Simulation summary

formula, case, method, remark, "decadic logarithm of the kinetic constant for passing over the barrier, k in s⁻¹, at 400 °C", "decadic logarithm of the kinetic constant for passing over the barrier, k in s⁻¹, at 600 °C", "decadic logarithm of the kinetic constant for passing over the barrier, k in s⁻¹, at 800 °C", "decadic logarithm of the kinetic constant for passing over the barrier, k in s⁻¹, at 1000 °C"
otherwise hydrogen-terminated Si(001) 2x1 surface, "reaction PH2* + H* → PH* + H2(g) (elimination from an adsorbed fragment; the group's H leaves with the other site's H, and its P atom bonds to that site) at the two atoms of one dimer (Si-PH2 and Si-H), surface supercell of 2.36 nm²", transition-state theory on r2SCAN+rVV10, not checked against measurements; a spin crossing wasn't calculated, -3.6, 0.5, 3.2, 5.0